Calculated properties

Q: What does r²SCAN give for ordered Ba0.5Sr0.5Sn (space group Pmc21)?
A: The nearest-neighbour Sn–Sn distance is 2.95 Å, the d_NN(Ba–Sn) is 3.51 Å and the d_NN(Sr–Sn) is 3.56 Å.

Q: What does r²SCAN give for La2ScPd4Sn3 (space group P-4m2)?
A: The Re(ε) at 633 nm is -1.5 and the imaginary part of the dielectric function at 633 nm is 12.

Q: What does r²SCAN give for CaGa12Pd6 (space group R-3m)?
A: The volume-normalized absorption cross section of a small nanosphere in water (400–700 nm) is 12 μm²/μm³ and the volume-normalized absorption cross section of a small nanosphere in water (700–1350 nm) is 3.5 μm²/μm³.

Q: What does r²SCAN give for Ca3Ni2Pd7 (space group R-3m) (remark: metallic, and in good metals electrons carry most of the heat)?
A: The ratio of bulk modulus to shear modulus is 2.61, the longitudinal elastic wave velocity (v_l) is 4.66 km/s, the transverse sound velocity is 2.35 km/s, the Debye-averaged speed of sound is 2.63 km/s, the Debye temperature θ_D is 301 K and the minimum lattice thermal conductivity κ_min is 0.77 W/m-K.

Q: What does r²SCAN shifted to the HSE06 gap+SOC give for Bi3LaMg3 (space group P63/m)?
A: The computed absorption onset energy minus bandgap is 0.31 eV, the photon energy at which the direct absorption coefficient reaches 10 μm⁻¹ is 1.43 eV, the α_direct at λ = 589 nm is 33 per μm and the η_max of an ideal 0.5 μm thick solar cell (direct transitions only) is 7.8 %.

Task: estimate the r²SCAN result for Sr3Pd7In2 (space group R-3m).
Answer: Re(ε) at 633 nm -3.4 and imaginary part of the dielectric function at 633 nm 19

Q: What does r²SCAN give for MgTi (space group Cmme)?
A: The elastic stiffness C44 is 58.0 GPa, the elastic stiffness C55 is 62.5 GPa and the elastic stiffness C66 is 88.2 GPa.

Task: estimate the r²SCAN result for AcCs4O12Pa3 (space group Im-3m).
Answer: m(Ac) 0.03 μ_B